Computed values

Ca$_7$NbSi$_2$N$_9$ (space group P2$_1$/m) was studied in DFT (r2SCAN), where its B/G ratio equals 1.62, its compressional wave velocity equals 7.54 km s⁻¹, its speed of sound (transverse waves) equals 4.39 km s⁻¹, its Debye-averaged speed of sound equals 4.87 km s⁻¹, its Debye temperature equals 601 K and its minimal lattice thermal conductivity (k$_{min}$) equals 1.6 W/mK.
Within DFT (r2SCAN), HfTiN (space group P3m1) (remark: metallic, and in good metals electrons carry most of the heat) is found to have a B/G ratio of 2.06, a compressional wave velocity of 5.49 km s⁻¹, a speed of sound (transverse waves) of 2.98 km s⁻¹, a Debye-averaged speed of sound of 3.33 km s⁻¹, a Debye temperature of 411 K and a minimal lattice thermal conductivity (k$_{min}$) of 1.1 W/mK.
Within DFT (r2SCAN), ScVCo2Sb2 (space group Pmn21) is found to have a B/G ratio of 1.77, a compressional wave velocity of 5.71 km s⁻¹, a speed of sound (transverse waves) of 3.24 km s⁻¹, a Debye-averaged speed of sound of 3.60 km s⁻¹, a Debye temperature of 416 K and a minimal lattice thermal conductivity (k$_{min}$) of 1.0 W/mK.
Within DFT (r2SCAN), Mg$_2$NiZn$_2$ (space group C2/c) (remark: metallic, and in good metals electrons carry most of the heat) is found to have a B/G ratio of 2.52, a compressional wave velocity of 4.73 km s⁻¹, a speed of sound (transverse waves) of 2.41 km s⁻¹, a Debye-averaged speed of sound of 2.70 km s⁻¹, a Debye temperature of 320 K and a minimal lattice thermal conductivity (k$_{min}$) of 0.84 W/mK.
Within DFT (r2SCAN), Pd$_3$Au$_4$Bi (space group I4/mmm) (remark: metallic, and in good metals electrons carry most of the heat) is found to have a B/G ratio of 6.63, a compressional wave velocity of 3.28 km s⁻¹, a speed of sound (transverse waves) of 1.16 km s⁻¹, a Debye-averaged speed of sound of 1.32 km s⁻¹, a Debye temperature of 151 K and a minimal lattice thermal conductivity (k$_{min}$) of 0.46 W/mK.
MnAuF$_6$ (space group C2/c) was studied in r2SCAN+U, where its B/G ratio equals 2.72, its compressional wave velocity equals 3.11 km s⁻¹, its speed of sound (transverse waves) equals 1.54 km s⁻¹, its Debye-averaged speed of sound equals 1.73 km s⁻¹, its Debye temperature equals 217 K and its minimal lattice thermal conductivity (k$_{min}$) equals 0.61 W/mK.
Within DFT (r2SCAN), Mn2Si (space group Immm) (remark: metallic, and in good metals electrons carry most of the heat) is found to have a B/G ratio of 1.33, a compressional wave velocity of 5.45 km s⁻¹, a speed of sound (transverse waves) of 3.34 km s⁻¹, a Debye-averaged speed of sound of 3.69 km s⁻¹, a Debye temperature of 471 K and a minimal lattice thermal conductivity (k$_{min}$) of 1.2 W/mK.
YScCuAl (space group F-43m) was studied in DFT (r2SCAN) (remark: metallic, and in good metals electrons carry most of the heat), where its B/G ratio equals 2.18, its compressional wave velocity equals 5.25 km s⁻¹, its speed of sound (transverse waves) equals 2.80 km s⁻¹, its Debye-averaged speed of sound equals 3.13 km s⁻¹, its Debye temperature equals 340 K and its minimal lattice thermal conductivity (k$_{min}$) equals 0.80 W/mK.